formula & system & theory & remark & result \\
\hline
gas-phase reaction SiMe3(tBu) → SiHMe3 + Me2C=CH2 & - & transition-state theory on CCSD(T)//PBE0-D3(BJ) & not checked against measurements & decadic logarithm of k∞ in s⁻¹ at a temperature of 200 °C -28.7; decadic logarithm of k∞ in s⁻¹ at a temperature of 300 °C -21.3; decadic logarithm of k∞ in s⁻¹ at a temperature of 400 °C -16.1 \\
Si(111), with one Cl on each top Si atom & recoil ejection of Cl from the surface, kick 25° from the outward normal at a random open azimuth to the Cl atom, which has 1 Cl-Si bond to the surface and is outermost, 1.15 nm² cell at 0 K & r2SCAN molecular dynamics & this method missed its lab check on differences between elements' cohesive energies & recoil energy threshold 5.23 eV; ratio of the threshold recoil energy Tth to the fixed-atom removal energy E_rem 1.30 \\